{"formula": "CuGe2O5", "sg": "#62", "case": "temperature: 300", "xc": "Boltzmann equation in r2SCAN", "mean fractional phonon linewidth ⟨Γ/ω⟩ at T = 300 K from r²SCAN [%]": 1.8, "fraction of the phonon thermal conductivity carried by interband tunneling at 300 K (r2SCAN BTE) [%]": 9.11}